Within HSE06 with r²SCAN's spin-orbit shift, InOBr/GeS bilayer is found to have a calculated band gap of GeS of 2.38 eV and a calculated band gap of InOBr of 3.65 eV.
Within r²SCAN+rVV10, Fm-3m Na2O(111) on Fm-3m CaF2(111) is found to have a separation work of 0.676 J/m², a shortest interfacial contact distance of 2.55 angstrom and an interfacial dipole shift of -1.65 eV.